Simulation summary

With rSCAN, we obtain for L12 TaCo$_{3}$ ([001]–[110] shear strain: +2.25%) a density of states N(E) averaged over approximately E$_{F}$ ± 0.2 eV of 0.737 states/eV per atom, a mean magnitude of the group velocity on the Fermi surface of 2.913 10⁵ m/s, a ΔE vs. the undeformed cell of 3.327 meV atom⁻¹ and a shearing stress of 4.218 GPa. With HSEsol, we obtain for Ru$_{3}$CoNiAl$_{5}$ [P4mm] (at 8 GPa) a theoretical bandgap energy of 0.00 eV. Calculations on C$_{20}$H$_{8}$S$_{2}$ [P2$_{1}$/c] with DFT (LDA) (remark: doubtful: it includes the strain energy of another functional's geometry) yield an enthalpy of formation of 0.15 eV per atom. Calculations on Fe$_{5}$PdNi$_{6}$ [Cmmm] with DFT (r2SCAN) yield a density of states N(E) averaged over approximately E$_{F}$ ± 0.4 eV of 0.660 states/eV per atom, a spin polarization near E$_{F}$ of -57.15 % and a highest spin magnetic moment among all atomic sites of 3.018 μ_B.